First-principles data

formula; space group; system; method; calculated Eg^dir [eV]; expt.
3R-WS2; R3m; +1.5% uniaxial strain along [1-100], other dimensions held; M06-2X; 4.125; unstrained WS2 (3R, R3m): smallest direct gap = 2.06 eV (77 K, A exciton transition energy, exciton binding not added)